Calculated properties

r²SCAN predicts that Li3Sc5Te8 (lithium scandium telluride) [R-3m] has an incompressibility of 47 GPa.

r2SCAN+U gives titanium trifluoride [C2/c] an incompressibility of 17 GPa.